Calculated properties

crystal & system & method & remark & relative energy ΔE of the reactant complex (free gas + empty glass = 0) [eV] \\
\hline
TiSi2O6 in non-crystalline form & reaction Ti-O + H2O → Ti-OH + H-O of one molecule with one Ti-O bond, at one 1.75 Å bond picked for a low transition state, with the attacked Ti bonded to 4 O, and the leaving O to 2 Ti at an angle of 99° to the bond & r2SCAN on r2SCAN+rVV10 geometries & not checked against measurements; a learned potential made the glass; other bonds change too; the search is unsure in glasses with a metal; counted from a lower form of the glass & -1.14 \\